We ran SevenNet-l3i5 (machine-learned potential) on tetragonal RhCo4Ga5 (P4/mmm, #123) and found that its elastic constant C44 is 69.43 GPa and its Poisson's ratio (Hill average) is 0.380.
When TiSnS2Se2 (P-3m1) is calculated with rVV10, the elastic constant C44 is 6.60 GPa and the Poisson's ratio (Hill average) is 0.291.
When hexagonal Y2SnC (P6_3/mmc, #194) is calculated with SevenNet-l3i5 (machine-learned potential), the elastic constant C44 is 44.03 GPa, the Poisson's ratio (Hill average) is 0.282, the longitudinal speed of sound in a polycrystal is 4.969 km/s, the transverse speed of sound in a polycrystal is 2.739 km/s and the elastic Debye temperature is 323.2 K.
When rhombohedral Pb4CdSe5 (R-3m, #166) is calculated with PET-MAD-S 1.6 (machine-learned potential), the elastic constant C44 is 28.09 GPa, the Poisson's ratio (Hill average) is 0.328, the longitudinal speed of sound in a polycrystal is 3.129 km/s, the transverse speed of sound in a polycrystal is 1.583 km/s and the elastic Debye temperature is 173.8 K.
When trigonal Ta3TiC2Si2 (P3m1, #156) is calculated with PET-OMat-S (machine-learned potential), the elastic constant C44 is 163.3 GPa, the Poisson's ratio (Hill average) is 0.265, the longitudinal speed of sound in a polycrystal is 5.891 km/s, the transverse speed of sound in a polycrystal is 3.331 km/s and the elastic Debye temperature is 462.2 K.
When Sc4AuAg2Cd (R-3m) is calculated with PET-OMAD-S (machine-learned potential), the elastic constant C44 is 26.83 GPa, the Poisson's ratio (Hill average) is 0.336, the longitudinal speed of sound in a polycrystal is 4.188 km/s, the transverse speed of sound in a polycrystal is 2.082 km/s and the elastic Debye temperature is 257.9 K.
When trigonal Zr2Sn2S5Se3 (P3m1, #156) is calculated with PET-OMat-S+D3(BJ) (machine-learned potential), the elastic constant C44 is 8.12 GPa and the Poisson's ratio (Hill average) is 0.277.
We ran PET-MAD-S 1.6 (machine-learned potential) on rhombohedral CsRb2Ag3As2 (R-3m, #166) and found that its elastic constant C44 is 12.96 GPa, its Poisson's ratio (Hill average) is 0.308, its longitudinal speed of sound in a polycrystal is 2.640 km/s, its transverse speed of sound in a polycrystal is 1.390 km/s and its elastic Debye temperature is 147.5 K.
We ran MACE-MPA-0 (machine-learned potential) on Nb3RuMo4 (P4/mmm) and found that its elastic constant C44 is 50.85 GPa, its Poisson's ratio (Hill average) is 0.385, its longitudinal speed of sound in a polycrystal is 6.070 km/s, its transverse speed of sound in a polycrystal is 2.628 km/s and its elastic Debye temperature is 348.4 K.
We ran PET-OMat-S (machine-learned potential) on NiAg3Al3 (R3m) and found that its elastic constant C44 is 28.40 GPa, its Poisson's ratio (Hill average) is 0.356, its longitudinal speed of sound in a polycrystal is 4.452 km/s, its transverse speed of sound in a polycrystal is 2.103 km/s and its elastic Debye temperature is 279.9 K.
We ran SevenNet-l3i5 (machine-learned potential) on rhombohedral La2AlTe (R-3m, #166) (remark: doubtful: it relaxed to a cell whose proportions differ from the given one's by over 8%) and found that its elastic constant C44 is 38.04 GPa, its Poisson's ratio (Hill average) is 0.317, its longitudinal speed of sound in a polycrystal is 3.538 km/s, its transverse speed of sound in a polycrystal is 1.832 km/s and its elastic Debye temperature is 187.5 K.
When tetragonal ScTi2Mn3 (P4/mmm, #123) is calculated with SevenNet-l3i5 (machine-learned potential), the elastic constant C44 is 3.41 GPa and the Poisson's ratio (Hill average) is 0.435.
We ran MACE-MPA-0 (machine-learned potential) on rhombohedral KCd2Zn2As3 (R-3m, #166) and found that its elastic constant C44 is 8.83 GPa, its Poisson's ratio (Hill average) is 0.306, its longitudinal speed of sound in a polycrystal is 3.348 km/s, its transverse speed of sound in a polycrystal is 1.768 km/s and its elastic Debye temperature is 199.9 K.
We ran PET-OMat-S (machine-learned potential) on rhombohedral AgCu2Al4 (R-3m, #166) and found that its elastic constant C44 is 35.44 GPa, its Poisson's ratio (Hill average) is 0.341, its longitudinal speed of sound in a polycrystal is 4.980 km/s, its transverse speed of sound in a polycrystal is 2.443 km/s and its elastic Debye temperature is 318.2 K.
When cubic LuMn6Se8 (Fm-3m, #225) is calculated with GGA-PBEsol (remark: not the ground state), the elastic constant C44 is 7.58 GPa, the largest spin moment on one atom is 3.918 μB, the Poisson's ratio (Hill average) is 0.400, the longitudinal speed of sound in a polycrystal is 3.449 km/s, the transverse speed of sound in a polycrystal is 1.411 km/s and the elastic Debye temperature is 156.6 K.
When TiRuO3 (R-3m) is calculated with PET-OMat-S (machine-learned potential), the elastic constant C44 is 52.76 GPa, the Poisson's ratio (Hill average) is 0.446, the longitudinal speed of sound in a polycrystal is 5.830 km/s, the transverse speed of sound in a polycrystal is 1.826 km/s and the elastic Debye temperature is 276.6 K.
When tetragonal FeCoAl2 (P4/mmm, #123) is calculated with SevenNet-0 (machine-learned potential), the elastic constant C44 is 121.5 GPa, the Poisson's ratio (Hill average) is 0.310, the longitudinal speed of sound in a polycrystal is 7.166 km/s, the transverse speed of sound in a polycrystal is 3.762 km/s and the elastic Debye temperature is 551.6 K.
We ran SevenNet-l3i5 (machine-learned potential) on tetragonal Sr2CdO3 (I4/mmm, #139) and found that its elastic constant C44 is 49.39 GPa, its Poisson's ratio (Hill average) is 0.254, its longitudinal speed of sound in a polycrystal is 5.180 km/s, its transverse speed of sound in a polycrystal is 2.977 km/s and its elastic Debye temperature is 387.4 K.
When Au2Pb3 (P63/mmc) is calculated with PET-OMat-S (machine-learned potential), the elastic constant C44 is 11.76 GPa, the Poisson's ratio (Hill average) is 0.407, the longitudinal speed of sound in a polycrystal is 2.378 km/s, the transverse speed of sound in a polycrystal is 0.940 km/s and the elastic Debye temperature is 104.5 K.
We ran SevenNet-0 (machine-learned potential) on Ta2V3Rh (R-3m) and found that its elastic constant C44 is 35.26 GPa, its Poisson's ratio (Hill average) is 0.411, its longitudinal speed of sound in a polycrystal is 4.935 km/s, its transverse speed of sound in a polycrystal is 1.916 km/s and its elastic Debye temperature is 260.3 K.
When rhombohedral La2Co3Ga (R-3m, #166) is calculated with MACE-MPA-0 (machine-learned potential), the elastic constant C44 is 13.55 GPa, the Poisson's ratio (Hill average) is 0.381, the longitudinal speed of sound in a polycrystal is 3.852 km/s, the transverse speed of sound in a polycrystal is 1.688 km/s and the elastic Debye temperature is 220.1 K.
We ran PET-OMat-S (machine-learned potential) on ScS (P63/mmc) and found that its elastic constant C44 is 72.90 GPa, its Poisson's ratio (Hill average) is 0.275, its longitudinal speed of sound in a polycrystal is 6.643 km/s, its transverse speed of sound in a polycrystal is 3.698 km/s and its elastic Debye temperature is 466.1 K.
Experiment gives InP (F-43m) a longitudinal speed of sound of 5.13 km/s and a transverse speed of sound of 3.1 km/s. Experiment gives InP (zincblende, F-43m) a Poisson's ratio of 0.37 (single crystal, 300 K, stress and strain within (111) plane, derived from measured elastic constants, ultrasound velocity) and a Debye temperature of 321 K (300 K). When B1 InP is calculated with HSEsol, the elastic constant C44 is 38.86 GPa, the Poisson's ratio (Hill average) is 0.283, the longitudinal speed of sound in a polycrystal is 5.096 km/s, the transverse speed of sound in a polycrystal is 2.802 km/s and the elastic Debye temperature is 342.3 K.
When rhombohedral Ta2TiCo9 (R3m, #160) is calculated with EAM (force field), the elastic constant C44 is 59.05 GPa, the Poisson's ratio (Hill average) is 0.343, the longitudinal speed of sound in a polycrystal is 5.213 km/s, the transverse speed of sound in a polycrystal is 2.550 km/s and the elastic Debye temperature is 368.5 K.
When tetragonal SrCuZnGe2 (I-4m2, #119) is calculated with PET-OMat-S (machine-learned potential), the elastic constant C44 is 33.70 GPa, the Poisson's ratio (Hill average) is 0.258, the longitudinal speed of sound in a polycrystal is 4.215 km/s, the transverse speed of sound in a polycrystal is 2.409 km/s and the elastic Debye temperature is 295.0 K.
When rhombohedral Li8SF6 (R-3, #148) is calculated with PET-MAD-S 1.6+D3(BJ) (machine-learned potential), the elastic constant C44 is 20.31 GPa, the Poisson's ratio (Hill average) is 0.304, the longitudinal speed of sound in a polycrystal is 6.095 km/s, the transverse speed of sound in a polycrystal is 3.231 km/s and the elastic Debye temperature is 495.9 K.
We ran PET-OMat-S (machine-learned potential) on Zr2VSi2 (P4/mbm) and found that its elastic constant C44 is 120.5 GPa, its Poisson's ratio (Hill average) is 0.229, its longitudinal speed of sound in a polycrystal is 6.894 km/s, its transverse speed of sound in a polycrystal is 4.087 km/s and its elastic Debye temperature is 523.2 K.
When CrNi7 (P4/mmm) is calculated with PET-OMat-S (machine-learned potential), the elastic constant C44 is 132.1 GPa, the Poisson's ratio (Hill average) is 0.292, the longitudinal speed of sound in a polycrystal is 5.951 km/s, the transverse speed of sound in a polycrystal is 3.225 km/s and the elastic Debye temperature is 484.1 K.
When rhombohedral Ba2ZnSeO6 (R-3m, #166) is calculated with PET-MAD-S 1.6 (machine-learned potential), the elastic constant C44 is 50.32 GPa, the Poisson's ratio (Hill average) is 0.273, the longitudinal speed of sound in a polycrystal is 5.554 km/s, the transverse speed of sound in a polycrystal is 3.102 km/s and the elastic Debye temperature is 435.3 K.
We ran PET-OMat-S (machine-learned potential) on TaMnNi6 (P4/mmm) and found that its elastic constant C44 is 128.7 GPa, its Poisson's ratio (Hill average) is 0.284, its longitudinal speed of sound in a polycrystal is 5.607 km/s, its transverse speed of sound in a polycrystal is 3.079 km/s and its elastic Debye temperature is 448.4 K.
When rhombohedral IrCo3Ru (R3m, #160) is calculated with SevenNet-l3i5 (machine-learned potential), the elastic constant C44 is 66.59 GPa, the Poisson's ratio (Hill average) is 0.328, the longitudinal speed of sound in a polycrystal is 5.356 km/s, the transverse speed of sound in a polycrystal is 2.712 km/s and the elastic Debye temperature is 390.9 K.
We ran GGA-PBEsol on HfMnCoSn (F-43m) (on the lattice of TiMnCoSn) and found that its elastic constant C44 is 138.0 GPa, its largest spin moment on one atom is 0.000 μB, its Poisson's ratio (Hill average) is 0.287, its longitudinal speed of sound in a polycrystal is 5.936 km/s, its transverse speed of sound in a polycrystal is 3.246 km/s and its elastic Debye temperature is 453.3 K.